A neutral Al atom on C's site in H-terminated (110) face of diamond (lateral cell area of 1.07 nm²) was studied in RPBE//r2SCAN+rVV10 (remark: r2SCAN+rVV10 missed its lab check), where its segregation energy E(top atomic layer) − E(atomic layer 5) equals -3.51 eV, its segregation energy from the fifth to the third atomic layer (negative if favorable) equals -0.37 eV, its E_seg, L5 → L4 (negative if favorable) equals -0.08 eV and its segregation energy from the fifth atomic layer to the top atomic layer, with that site's H gone to the gas as ½ H2 (negative if favourable) equals -2.84 eV.